Crystal; Case; Functional; Remark; Reaction energy to the adsorbed products relative to the separated reactants (annealed surface) [eV]
Ru(0001) with O adatoms occupying 25% of the hcp hollow sites in a (2×2) array; "reaction BuSH → SBu* + H* (by S-H scission, with the H going to the surface's O; BuSH = butanethiol), 1.01 nm² cell"; rev-vdW-DF2//r²SCAN+rVV10; not checked against measurements; -2.00